## B4Ti3Zn (Pmmm)
DFT-r2SCAN results
G: 184 GPa
Young's modulus: 423 GPa
Poisson's ratio: 0.15
ρ_calc: 5.17 g/cm³
K: 199 GPa
universal elastic anisotropy index: 0.42

## As2O7Pd2 (C2/m)
DFT-r2SCAN results
bulk modulus K: 59 GPa